According to HISS, a Na-on-Hf substitution (Na_Hf) in m-hafnium dioxide (total magnetic moment 2 μB for q = +1 and 1 μB for q = 0) (remark: the same atoms are lower as another defect; such values missed their lab check) has a vertical emission energy if radiative (electron capture at charge +1) of 3.76 eV. At the r²SCAN level, the Hf-H pair (Hf_Si–H_i) in α-quartz silicon(IV) oxide [P3221] (total magnetization (μB): 1 for q = 0, 0 for q = -1, metastable minimum for q = -1) (remark: one charge is never the lowest (negative U); such energies were too low in their lab check) shows a vertical emission energy if radiative (electron capture at charge 0) of 0.96 eV, a vertical photoionization energy (electron release from charge -1) of 4.84 eV, a vertical emission energy if radiative (hole capture at charge -1) of 1.76 eV and a vertical photoionization energy (hole release from charge 0) of 5.65 eV. According to HSE, Fe at a substitutional site (Fe_Si) in Si (elemental silicon) (total magnetic moment 3 μB for q = +1 and 4 μB for q = 0) (remark: the spin is unsure; such energies were too low in their lab check) has a vertical emission energy if radiative (electron capture at charge +1) of 0.96 eV, a vertical photoionization energy (electron release from charge 0) of 1.11 eV and a vertical photoionization energy (hole release from charge +1) of 0.18 eV. According to HISS, the N–vacancy pair (N_Ge–V_Ge) in Ge (germanium) (total magnetic moment 1 μB for q = -2 and 0 μB for q = -3) (remark: such values missed their lab check) has a vertical emission energy if radiative (electron capture at charge -2) of 0.08 eV, a vertical photoionization energy (electron release from charge -3) of 0.34 eV, a vertical emission energy if radiative (hole capture at charge -3) of 0.72 eV and a vertical photoionization energy (hole release from charge -2) of 0.98 eV. According to r²SCAN, a Cr-on-Si substitution (Cr_Si) in β-trisilicon tetranitride (total magnetic moment 3 μB for q = -1 and 4 μB for q = -2) (remark: such energies were too low in their lab check) has a vertical emission energy if radiative (electron capture at charge -1) of 0.56 eV, a vertical photoionization energy (electron release from charge -2) of 1.94 eV, a vertical emission energy if radiative (hole capture at charge -2) of 3.05 eV and a vertical photoionization energy (hole release from charge -1) of 4.43 eV. At the r²SCAN level, a Rh-on-Zr substitution (Rh_Zr) in monoclinic zirconium oxide [P21/c] (total magnetic moment 0 μB for q = -1 and 1 μB for q = -2) (remark: one charge is never the lowest (negative U); the host also self-traps holes; such energies were too low in their lab check) shows a vertical emission energy if radiative (hole capture at charge -2) of 2.05 eV. According to HSE, a Hg-on-Ga substitution (Hg_Ga) in β-gallia [C2/m] (Ga sublattice position coordinated by 6 O atoms, mean separation 2.00 Å, total spin magnetization 1 μB (charge state 0), 0 μB (charge state -1)) (remark: the host also self-traps holes; such energies were too low in their lab check) has a vertical emission energy if radiative (hole capture at charge -1) of 0.71 eV and a vertical photoionization energy (hole release from charge 0) of 2.67 eV. At the DD-r2SCAN level, a Cu-on-Si substitution (Cu_Si) in 4H-carborundum [P63mc] (h configuration on the Si sublattice, M(q = -1) = 2 μ_B, M(q = -2) = 1 μ_B) (remark: such values missed their lab check) shows a vertical emission energy if radiative (electron capture at charge -1) of 1.17 eV, a vertical photoionization energy (electron release from charge -2) of 1.73 eV, a vertical emission energy if radiative (hole capture at charge -2) of 1.77 eV and a vertical photoionization energy (hole release from charge -1) of 2.33 eV.